detailed balance with unit sticking on rev-vdW-DF2 gives CH3NC(CH3)NCH2 adsorbed on Al-terminated NiAl(100) (remark: this method missed its lab check on binding energies) a log10 k_des(200 °C) in s⁻¹ of -24.7, a log10 k_des(300 °C) in s⁻¹ of -17.0 and a log10 k_des(400 °C) in s⁻¹ of -11.6.
rev-vdW-DF2 predicts that TiBr4 on N(CH3)2-covered C54 TiSi2(111) (Si-terminated, initially 3.7 N(CH3)2/nm²) (simulation cell of 1.36 nm² in the surface plane) (remark: an adsorbed state may be short-lived) has a q_Bader(ads) of -0.37 e, a Δφ on adsorption of 1.27 eV and a highest harmonic vibrational frequency of the adsorbate of 367 cm⁻¹.